Calculated properties

Formula & Space group & System & Method & Remark & Result \\
\hline
ZrTiPdIn & P4mm & neutral zirconium on the indium site, 32-atom host supercell & DFT (r2SCAN) & - & density of states within about 0.4 eV of the Fermi level 1.023 states/eV per atom \\
PdAl & P2_13 & molybdenum incorporated on the aluminum sublattice, 1/16 substitution & DFT-PBEsol & - & density of states within about 0.4 eV of the Fermi level 0.313 states/eV per atom \\
LaAg4Zn8 & C2/m & neutral Zn vacancy (site 4 of 4), 26-atom cell & DFT-PBEsol & - & density of states within about 0.4 eV of the Fermi level 0.418 states/eV per atom \\
LaZnSn & P6_3/mmc & - & r2SCAN+SOC & - & density of states within about 0.4 eV of the Fermi level 0.223 states/eV per atom \\
Ag3Mn3VSe8 & R-3m & - & DFT-PBEsol & - & density of states within about 0.4 eV of the Fermi level 0.484 states/eV per atom; spin polarisation near the Fermi level 45.39 %; largest spin moment on one atom 3.645 μB \\
TaNbSi3C5 & P3m1 & hafnium incorporated on the tantalum sublattice, 1/4 substitution & DFT-PBEsol & - & density of states within about 0.4 eV of the Fermi level 0.323 states/eV per atom \\
Ba6Pt2PdAu & R3 & manganese incorporated on the platinum sublattice (site 1 of 2), 1/6 substitution & DFT (r2SCAN) & - & density of states within about 0.4 eV of the Fermi level 0.659 states/eV per atom; spin polarisation near the Fermi level -4.08 %; net spin moment of the cell 4.088 μB; largest spin moment on one atom 4.408 μB \\
Nb4AlC2 & Cmcm & cadmium incorporated on the aluminum sublattice, 1/4 substitution & DFT-PBEsol & doubtful: it relaxed to a cell whose proportions differ from the given one's by over 8% & density of states within about 0.4 eV of the Fermi level 0.437 states/eV per atom \\
AgSn2Bi & P2_1/m & - & hybrid DFT (HSE06) & - & density of states within about 0.4 eV of the Fermi level 0.399 states/eV per atom \\
CrPt12Pd3 & P4/mmm & iron incorporated on the platinum sublattice (site 2 of 5), Fe doping level: 8.33% & rVV10 & - & density of states within about 0.4 eV of the Fermi level 1.182 states/eV per atom; spin polarisation near the Fermi level 7.13 %; net spin moment of the cell 7.865 μB; largest spin moment on one atom 3.184 μB \\
TiNbZnSn & Pmmm & neutral missing niobium atom, 32-atom host supercell & r2SCAN+SOC & - & density of states within about 0.4 eV of the Fermi level 0.513 states/eV per atom \\
HfWSi & Pnma & iridium incorporated on the tungsten sublattice, 1/8 substitution & DFT (LDA) & - & density of states within about 0.4 eV of the Fermi level 0.487 states/eV per atom \\